Calculated properties

| Crystal | Case | Functional | Remark | Total energy difference with respect to the polar Pca2_1 polymorph [meV per formula unit] |
|---|---|---|---|---|
| non-polar orthorhombic (Pbcn) ZrO2 with S on 6.25% of the anion sites | stress-free, Zr32O60S4 cell | HSE06 on r²SCAN+rVV10 geometries | not checked against measurements | -7.9 |